Computed values

PBEsol ΔSCF on r²SCAN+rVV10 geometries run on clean (100) surface of TiN, C atom (bonded to H, 2 C and Pt) of intact adsorbed Pt(MeCp)Me3, areal coverage of 0.86 per square nanometer (remark: its lab check passed, but had no case like this; partly dissociated, with a bond stretched by over 18%) finished: C 1s core-electron binding energy (CEBE) from E_F on a scale anchored to one measured line = 284.42 eV
PBEsol run on KNi2In9 (P6/mmm, #191), crystal structure from r2SCAN finished: mean Fermi velocity v_F = 7.01 ×10⁵ m/s
r²SCAN-D4/SMD//B3LYP-D4 run on aqueous Ge-O scission with OH⁻ as the etching species (Ge(OH)3-OGeH3 cluster for GeO2), with 3 extra explicit water molecules and 1 M etchant, via an associative route (remark: this method missed its lab check) finished: G_rel of the reactant complex (RC) at 25 °C, with the infinitely separated reactants set to zero = -12.9 kJ/mol, free energy of TS1 (Ge–O formation with H transfer) relative to the isolated reactants at 25 °C = 16.5 kJ/mol, ΔG of the adduct intermediate with respect to the separate reactants at 25 °C = -15.7 kJ/mol, ΔG_TS2 relative to the free reactants (Ge-O breaking, T = 25 °C) = 16.4 kJ/mol, G(product complex) − G(separated reactants) at 25 °C = -7.0 kJ/mol
optB88-vdW//r²SCAN+rVV10 run on (101) face of α-cristobalite (SiO2) bearing 4.9 single silanol groups per square nanometer, reaction O-[C3H9Si]* + MoO2Cl2 → O-MoOCl2(O[C3H9Si])* at a full inhibitor layer of (dimethylamino)trimethylsilane (bound by SiMe3(NMe2) + H* → SiC3H9* + C2H7N; 2.5 per nm²), 1.63 nm² supercell (remark: not checked against measurements) finished: saddle-point energy relative to the isolated reactants = 1.39 eV, E_a from the adsorbed state = 1.87 eV, final-state energy with products adsorbed, relative to reactants at infinite separation = -0.56 eV
rev-vdW-DF2 run on free-standing 2H-MoS2 monolayer with Al at the Mo site (remark: a lower bound, as the guest's own compounds aren't counted; not checked against measurements) finished: ΔE_f, neutral charge state, Mo-rich, Al supplied by fcc Al = 3.29 eV, ΔE_f, neutral charge state, S-rich, Al supplied by fcc Al = 0.62 eV
PBEsol run on Ge(111) covered with adsorbed H, band of the wag of AsH2 bonded to Ge (one mode per cell) at the reacting site after the step AsH3(g) + H* → AsH2* + H2(g) (at a surface Ge atom), cell area 1.2 nm² (remark: not checked against measurements; the product may have lower forms) finished: IR intensity per cell from the dynamic dipole normal to the surface = 2.1 km/mol
HSE06 on r²SCAN+rVV10 geometries run on Al on the Hf sublattice at the 180° domain boundary on (010) in polar orthorhombic HfO2 (Pca2_1, No. 29), tetragonal mode in phase across the wall, in-register polar layers, -1 charge state, defect position (0, 0, 0) in nonpolar parent cell units, one defect every 53 Å² of wall (remark: not checked against measurements; the wall slides freely from some places; uncorrected for its images' field, which can attract the wall) finished: defect binding energy at the domain wall, where positive values favour binding = 0.319 eV
HSE06 on r²SCAN geometries run on amorphous oxide of In and Ga in the atomic ratio 2:1, O atom (of a hydroxyl; neighbours Ga at 1.83 Å (which has 4 O), In at 2.16 Å (6 O); H at 0.979 Å; 0.98 Å from the defect) at interstitial H (charge -1; as a hydroxyl; nearest metals Ga at 2.3 Å, In at 2.6 Å, Ga at 2.7 Å, In at 3.0 Å and Ga at 3.5 Å) (remark: such values missed their lab check; a learned potential made the glass; it may ionize in a larger cell; metals trap two of the electrons, and in HSE06 such forms are almost never as stable as charge +1; includes a lasting rearrangement of the glass; the sign means little, as η is near 1) finished: ¹⁷O NMR quadrupolar coupling parameter C_Q = 6.03 MHz, asymmetry η_Q of the quadrupole coupling tensor = 0.93
PBE0-D3(BJ) on r²SCAN+rVV10 geometries run on hydrogenated amorphous silicon carbonitride (a-SiCN:H, 39 at.% H, Si36N22C28H54 cell), reaction Si-CH3 + NH3 → Si-NH2 + CH4 of one molecule with one Si-CH3 bond, mean of representative bonds, n = 3 (remark: the same calculation in r2SCAN+rVV10 missed its lab check on reaction energies; the glass is a bond-switching model) finished: final-state energy relative to the free reactant molecule and pristine glass (by-product in the gas phase, negative if exoergic) = -0.69 eV
r²SCAN ΔSCF on r²SCAN+rVV10 geometries run on clean (110) surface of NiAl, F atom (bonded to Al and Ni of the surface; one of 2 alike) of reacted SF4 (split into S (on Al and Ni), 2 × F (on Al and Ni) and 2 × F (on Al)), areal coverage of 1.08 per square nanometer (remark: its lab check passed, but had no case like this; other products may be lower) finished: F 1s core-electron binding energy (CEBE) from E_F on a scale anchored to one measured line = 684.17 eV
HSE06 run on ferroelectric orthorhombic (Pca2_1) Hf0.5Zr0.5O2 with 1.56% uncompensated oxygen vacancies (per O site), no applied stress, one SQS realization with cell contents Hf16Zr16O63 (remark: not checked against measurements) finished: a lattice parameter = 5.254 Å, b-axis lattice parameter = 5.046 Å, c-axis lattice constant = 5.065 Å
HSE06+rVV10 on r²SCAN+rVV10 geometries run on isolated K atom on defective free-standing ML 1H-MoS2 (one V_S, upper S sublayer), adatom arriving from the upper side, at its relaxed position, 80-atom periodic layer finished: E_HOMO vs. vacuum level on the side with the atom = -5.06 eV, lowest unoccupied eigenvalue aligned to the electrostatic vacuum potential on the atom's side = -3.85 eV
r²SCAN+rVV10//rev-vdW-DF2 run on reaction cyclo[CH(SiH2)CHCHCHCH]* → cyclo[CH(SiH)CHCHCHCH]* + H* on Si-terminated TiSi(210) (axes b < c < a) (remark: not checked against measurements) finished: surface reaction energy ΔE, each adsorbate in its own cell = 0.12 eV
r²SCAN+rVV10//rev-vdW-DF2 run on H2O/Ir(111) adsorption system (remark: the same calculation in rev-vdW-DF2 missed its lab check on binding energies) finished: Gibbs adsorption energy within the harmonic approximation at 200 °C and 10 Pa = 0.37 eV, Gibbs adsorption energy within the harmonic approximation at 300 °C and 10 Pa = 0.58 eV, Gibbs adsorption energy within the harmonic approximation at 400 °C and 10 Pa = 0.78 eV
HISS run on 4H-carborundum, Ca_Si center, k configuration on the Si sublattice, M(q = -1) = 1 μ_B, M(q = -2) = 0 μ_B (remark: such values missed their lab check) finished: vertical emission energy for radiative electron capture at charge state -1 = 1.29 eV, vertical optical transition energy for electron ionization at q = -2 = 2.32 eV, vertical emission energy for recombination of a valence band hole with the defect in charge state -2 = 1.36 eV, vertical photoionization energy for hole emission from charge state -1 = 2.39 eV
PBEsol ΔSCF on r²SCAN+rVV10 geometries run on surface-hydroxylated m-HfO2(-111) (2.3 OH_t and 2.3 OH_br per nm²), N atom (bonded to 2 C, and to Hf of the surface) of intact adsorbed imidazole, areal coverage of 0.76 per square nanometer (remark: its lab check passed, but had no case like this) finished: N 1s XPS binding energy referred to the vacuum level of the surface before adsorption and calibrated to a single measured peak = 405.13 eV